Calculated properties

α-cristobalite SiO2(101) with a single-silanol surface concentration of 4.9 × 10¹⁴ cm⁻², reaction O-W(NtBu)2(NMe2)* + H2O → O-W(NtBu)(NHtBu)(NMe2)(OH)* (addition across a double bond; following O-H* + W(NtBu)2(NMe2)2 → O-W(NtBu)2(NMe2)* + HNMe2; the grafted W is bonded to one O of the surface), calculated in a cell of 1.63 square nanometers by rev-vdW-DF2//r²SCAN+rVV10 (remark: not checked against measurements) => reactant Ead (negative for exothermic adsorption) -0.71 eV, E(product) − E(separated reactants) -0.74 eV, reaction energy from the separated reactants to the product, at the best site found -0.79 eV
Si(100)-(2×1), with one H on each dimer atom, reaction Si-H* + AlCl3 → Si-Cl* + AlHCl2 (ligand's swap with surface hydrogen), 1.18 nm² cell by HSE06-D3(BJ)//r²SCAN+rVV10 with a CCSD(T) cluster correction (remark: not checked against measurements) => reactant Ead (negative for exothermic adsorption) -0.82 eV, E(separated products) − E(separated reactants) 0.57 eV, net energy change for adsorption plus surface reaction, starting from separated reactants and excluding product desorption -0.35 eV, energy cost of releasing the product molecule from the surface into the gas phase 0.92 eV